| Crystal | Space group | System | observed | Functional | Remark | Result |
|---|---|---|---|---|---|---|
| rock-salt CaO | Fm-3m | -1.5% uniaxial strain along [110] | unstrained CaO (NaCl type, Fm-3m): smallest direct gap = 6.88 eV (single crystal, 2 K, direct gap at X point) | GLLB-SC | - | calculated minimum direct band gap 7.557 eV |
| AgAlSe2 (silver aluminum selenide) | P3m1, trigonal | +1% uniaxial strain along [1-100] | - | PBEsol | - | lowest q = 0 optical phonon frequency ν_opt (minus sign if imaginary) 51.47 1/cm |
| ZrSnS2Te2 | P3m1, trigonal | +0.75% uniaxial strain along [11-20] | - | r2SCAN+D3(BJ) | without LO-TO splitting | highest Γ-point phonon frequency 301 1/cm |
| SmIr2Sn2 | I4/mmm, tetragonal | - | - | TM | - | volume per atom 21.3 Å^3/atom |
| Mn3Co4Ge2 | P-3m1 | - | - | PBEsol | - | vt (polycrystal) 3.191 km/s; Debye temperature ΘD from the average sound velocity 472.9 K |
| Ag4CuAu3P4 | I-42m, tetragonal | - | - | PBEsol | - | ΔEf 0.18 eV per atom |
| Ti2NiB2 | P4/mbm, tetragonal | - | - | rMS-RPBEl | - | calculated band gap Eg 0.00 eV |
| Mo3V | Cmcm, orthorhombic | - | - | MACE-MPA-0 (machine-learned potential) | - | ΔEf -0.09 eV per atom |
| t-selenium | - | - | thermal conductivity = 2.04 W/(m K) (300 K), thermal conductivity = 1.31 W/(m K) (gray (trigonal), in the basal plane, 298 K), thermal conductivity = 4.52 W/(m K) (gray, along c, 300 K) | PET-MAD-S 1.6+D3(BJ) (machine-learned potential) | - | orientation-averaged phonon thermal conductivity at room temperature 1.357 W/m-K; κph(300 K) perpendicular to the c axis 0.477 W/m-K; c-axis κ_lat at room temperature 3.117 W/m-K; average κL at room temperature (isotopically pure) 1.374 W/m-K |
| BeCd2Zn3Te6 | P3m1, trigonal | - | - | PBEsol | - | average electron effective mass 0.09 m_e |
| KNa4CuO2Se | P4/mmm, tetragonal | - | - | RS-DDH | - | calculated band gap Eg 3.71 eV |
| Ag2InBS4 | I-4 | +2% biaxial strain in the (001) plane | - | HSE06 | - | calculated band gap Eg 2.19 eV |